| Crystal | Case | Method | Remark | Result |
|---|---|---|---|---|
| amorphous Ga-Zn oxide (Ga:Zn = 1:2) | Zn atom (bonded to 5 O at 1.97 to 2.30 Å), defect-free, quenched sample 5 | LAK on r²SCAN geometries | such values missed their lab check; a learned potential made the glass | electric quadrupole interaction constant C_Q(⁶⁷Zn) -15.7 MHz |
| a-In-Zn-O (cation ratio In:Zn = 1:2) | Zn atom (bonded to 4 O at 1.97 to 2.07 Å), quenched sample no. 3, free of defects | LAK on r²SCAN geometries | such values missed their lab check; a learned potential made the glass | electric quadrupole interaction constant C_Q(⁶⁷Zn) 20.3 MHz |
| amorphous Ga-Zn oxide (Ga:Zn = 1:5) | Zn atom (bonded to 3 O and 1 H; to 4 O without the defect; 1.84 Å from the defect) at an O vacancy with one H 2.4 Å away (charge -1; as H on metal; the missing O was bonded to 4 Zn; the metals nearest to the vacant site are Zn at 1.6 Å, Zn at 1.6 Å, Zn at 1.8 Å, Zn at 2.3 Å and Zn at 3.2 Å) | DFT (r2SCAN) | such values missed their lab check; a learned potential made the glass; the structure isn't a minimum in HSE06; it may ionize in a larger cell; metals trap two of the electrons, and in HSE06 such forms are almost never as stable as charge +1 | electric quadrupole interaction constant C_Q(⁶⁷Zn) -16.8 MHz; quadrupolar asymmetry parameter ηQ 0.53 |
| a-InGaZnO (In:Ga:Zn = 2:1:3) | Zn atom (bonded to 4 O; to 5 O without the defect; 2.57 Å from the defect) at an O vacancy (charge +2; the missing O was bonded to 1 In and 3 Zn; nearest metals Zn at 1.9 Å, Zn at 2.1 Å, In at 2.5 Å, Zn at 2.6 Å and Zn at 3.1 Å) | HSE06 on r²SCAN geometries | such values missed their lab check; a learned potential made the glass | electric quadrupole interaction constant C_Q(⁶⁷Zn) 18.8 MHz |